{"compound": "NaLiCO₃", "space_group": "P6̄2m, No. 189", "system": "chlorine at the oxygen position (Cl_{O}) (5-fold site), site fraction 1/18", "method": "rev-vdW-DF2", "total magnetic moment per cell [μB]": 1, "maximum spin magnetic moment on a single atom [μB]": 0.269}
{"compound": "Mg₂Cd₂S₃Te", "space_group": "P3m1, No. 156", "system": "antimony at the tellurium position (Sb_{Te}), site fraction 1/4", "method": "vdW-DF-cx", "remark": "doubtful: the moment doesn't fit the electron count, so bands are partly filled on this k-mesh", "total magnetic moment per cell [μB]": 0.557, "maximum spin magnetic moment on a single atom [μB]": 0.120}
{"compound": "CsAcS₂", "space_group": "R3̄m, No. 166", "system": "chlorine at the sulfur position (Cl_{S}), site fraction 1/14", "method": "TASK", "remark": "doubtful", "total magnetic moment per cell [μB]": 0.215, "maximum spin magnetic moment on a single atom [μB]": 0.016}
{"compound": "Ba3ZrFe2O9", "space_group": "P-3m1", "system": "S substituting for O (next to 2 Fe), 11.1% S", "method": "DFT-PBEsol", "remark": "doubtful: the moment doesn't fit the electron count, so bands are partly filled on this k-mesh", "total magnetic moment per cell [μB]": 7.506, "maximum spin magnetic moment on a single atom [μB]": 2.911}
{"compound": "In₅Ga₃Se₅S₃", "space_group": "P3m1, No. 156", "system": "neutral indium vacancy (V_{In}) (site 4 of 5), 48-atom supercell", "method": "rVV10", "remark": "doubtful: the moment doesn't fit the electron count, so bands are partly filled on this k-mesh", "total magnetic moment per cell [μB]": 0.624, "maximum spin magnetic moment on a single atom [μB]": 0.051}
{"compound": "cubic double perovskite Ba₂HoTaO₆", "system": "vanadium at the tantalum position, site fraction 1/4", "method": "DFT-HSE06", "total magnetic moment per cell [μB]": 16, "maximum spin magnetic moment on a single atom [μB]": 3.946}
{"compound": "elpasolite Rb₂NaAlF₆", "space_group": "Fm3̄m, No. 225", "system": "lead at the aluminum position (Pb_{Al}), site fraction 1/4", "method": "AM05", "total magnetic moment per cell [μB]": 0.999, "maximum spin magnetic moment on a single atom [μB]": 0.311}
{"compound": "Yb₂RuH₆", "space_group": "Fm3̄m, No. 225", "system": "neutral ytterbium vacancy (V_{Yb}), 36-atom supercell", "method": "DFT-r2SCAN", "remark": "4f levels left out; 4f moments left out", "total magnetic moment per cell [μB]": 2, "maximum spin magnetic moment on a single atom [μB]": 0.438}
{"compound": "Mg₂CdHgSe₄", "space_group": "P3m1, No. 156", "system": "lithium at the cadmium position (Li_{Cd}), site fraction 1/4", "method": "DFT-PBEsol", "remark": "doubtful: the moment doesn't fit the electron count, so bands are partly filled on this k-mesh", "total magnetic moment per cell [μB]": 0.516, "maximum spin magnetic moment on a single atom [μB]": 0.052}
{"compound": "thortveitite-type Y₂Si₂O₇", "system": "gold at the silicon position (Au_{Si}), site fraction 1/6", "method": "r2SCAN-L", "total magnetic moment per cell [μB]": 1, "maximum spin magnetic moment on a single atom [μB]": 0.440}
{"compound": "Cs₂TlTiCl₆", "space_group": "Fm3̄m, No. 225", "system": "zirconium at the titanium position (Zr_{Ti}), site fraction 1/4", "method": "CAM-B3LYP", "total magnetic moment per cell [μB]": 4, "maximum spin magnetic moment on a single atom [μB]": 1.147}
{"compound": "GaPO₂S₂", "space_group": "P1, No. 1", "system": "antimony at the sulfur position (Sb_{S}) (site 1 of 2), site fraction 1/12", "method": "optB86b-vdW", "total magnetic moment per cell [μB]": 1.001, "maximum spin magnetic moment on a single atom [μB]": 0.314}
{"compound": "triclinic La₂W₂O₉", "system": "titanium at the lanthanum position (Ti_{La}) (site 1 of 2), site fraction 1/4", "method": "Hartree-Fock", "total magnetic moment per cell [μB]": 1, "maximum spin magnetic moment on a single atom [μB]": 0.818}
{"compound": "GaAl₃N₃P", "space_group": "Amm2, No. 38", "system": "neutral phosphorus vacancy (V_{P}), 64-atom supercell", "method": "r2SCAN+D3(BJ)", "total magnetic moment per cell [μB]": 1, "maximum spin magnetic moment on a single atom [μB]": 0.042}
{"compound": "cubic perovskite BaSnO₃", "system": "cobalt at the tin position (Co_{Sn}), site fraction 1/8", "method": "MS0", "total magnetic moment per cell [μB]": 1, "maximum spin magnetic moment on a single atom [μB]": 0.330}
{"compound": "m-LaNbO₄", "system": "phosphorus at the oxygen position (P_{O}) (site 2 of 2), site fraction 1/16", "method": "DFT-r2SCAN", "total magnetic moment per cell [μB]": 1, "maximum spin magnetic moment on a single atom [μB]": 0.304}